Calculated properties

RPBE predicts that an individual Pd atom on the (100) surface of Mo (remark: the same calculation in r2SCAN+rVV10 missed its lab check on barriers) has a lowest hopping diffusion barrier of 0.579 eV.